DFT results

compound; symmetry; case; functional; remark; result; observed
Hf₂TiS₂Se₄; -; arsenic at the sulfur position in a sheet, 1/6 substitution; r2SCAN; -; "lattice parameter a 3.663 angstrom; lattice parameter b 18.97 angstrom; thickness between the outermost atoms 3.230 angstrom; average bond length at the dopant site (3 nearest neighbors) 2.657 angstrom; per-atom area change ΔA/A0 -0.678 %"; -
ZnTiSiO₅; Cc; aluminum at the zinc position, 1/4 substitution; HSE06; -; "lattice parameter a 7.092 angstrom; lattice parameter b 8.070 angstrom; unit-cell edge length c 7.195 angstrom; average bond length at the dopant site (4 nearest neighbors) 1.788 angstrom; relative variation of the volume per atom -0.777 %"; -
TmAl3B4O12; R32; N substituting for O (site 1 of 3), 1 in 24; PBEsol; -; "lattice parameter a 9.313 angstrom; unit-cell edge length c 7.226 angstrom; average nearest-neighbor distance at the doped site 1.430 angstrom; relative variation of the volume per atom 0.628 %"; -
Ruddlesden–Popper NaLaTiO₄; -; sulfur at the oxygen position (5-fold site), 12.5% S substitution; HSE06; -; "lattice parameter a 3.806 angstrom; unit-cell edge length c 14.06 angstrom; average nearest-neighbor distance at the doped site 2.868 angstrom; relative variation of the volume per atom 10.60 %"; -
NbSe₅; Cmcm; -; r²SCAN+D3(BJ); -; "lattice parameter a 3.518 angstrom; lattice parameter b 13.53 angstrom; unit-cell edge length c 12.49 angstrom; density 5.449 g/cm³; average nearest-neighbor distance 2.510 angstrom; mean spacing of neighbouring layers 6.766 angstrom"; -
Ta₃B₂; P4/mbm; -; r2SCAN; -; "lattice parameter a 6.182 angstrom; unit-cell edge length c 3.288 angstrom"; a = 6.184 Å (U3Si2 type)
CsPbInCl₆; P312; tin at the indium position, 25% Sn substitution; HSE06; -; "lattice parameter a 7.239 angstrom; unit-cell edge length c 7.548 angstrom; average bond length at the dopant site (6 nearest neighbors) 2.631 angstrom; relative variation of the volume per atom 0.692 %"; -
zinc-blende InAs; F4̄3m; rhenium at the indium position, 1/16 substitution; r2SCAN; -; "lattice parameter a 6.081 angstrom; average bond length at the dopant site (4 nearest neighbors) 2.405 angstrom; relative variation of the volume per atom -1.332 %"; -
Pb₃Sn₂S₅; C2/m; arsenic at the sulfur position (next to 6 Pb), 1/15 substitution; r2SCAN; -; "lattice parameter a 7.243 angstrom; lattice parameter b 20.96 angstrom; unit-cell edge length c 4.163 angstrom; average bond length at the dopant site (6 nearest neighbors) 2.934 angstrom; relative variation of the volume per atom -0.246 %"; -
zinc-blende ZnSe; -; zirconium at the zinc position, 1/16 substitution; r2SCAN; -; "lattice parameter a 5.708 angstrom; average bond length at the dopant site (4 nearest neighbors) 2.649 angstrom; relative variation of the volume per atom 2.258 %"; -
AgZn₂AlS₄; I4̄2m; mercury at the aluminum position, 1/4 substitution; r2SCAN; -; "lattice parameter a 5.510 angstrom; unit-cell edge length c 10.93 angstrom; average bond length at the dopant site (4 nearest neighbors) 2.506 angstrom; relative variation of the volume per atom 1.825 %"; -
1T-PtS2; P-3m1; Ga substituting for Pt, 1 in 9; r²SCAN+rVV10; -; "lattice parameter a 3.550 angstrom; unit-cell edge length c 5.115 angstrom; average bond length at the dopant site (6 nearest neighbors) 2.434 angstrom; relative variation of the volume per atom -1.716 %"; -
Nb₂Ru₂Au; P4/mbm; -; r2SCAN; -; "lattice parameter a 7.355 angstrom; unit-cell edge length c 3.046 angstrom"; -
V5Pd; C2/m; Pt substituting for Pd, 1 in 4; r2SCAN; -; "lattice parameter a 4.363 angstrom; lattice parameter b 12.29 angstrom; unit-cell edge length c 3.007 angstrom; average bond length at the dopant site (14 nearest neighbors) 2.788 angstrom; relative variation of the volume per atom 0.037 %"; -
La₂FeAlO₆; C2/m; silicon at the aluminum position, 1/4 substitution; r2SCAN; not the ground state; "lattice parameter a 9.414 angstrom; lattice parameter b 5.452 angstrom; unit-cell edge length c 5.503 angstrom; average bond length at the dopant site (6 nearest neighbors) 1.802 angstrom; relative variation of the volume per atom -0.503 %"; -
BaPdIn; C2/m; -; r2SCAN; -; "lattice parameter a 12.63 angstrom; lattice parameter b 4.738 angstrom; unit-cell edge length c 5.976 angstrom; density 6.761 g/cm³; average nearest-neighbor distance 2.825 angstrom; angle between the a and c axes of the conventional cell 100.0 °"; -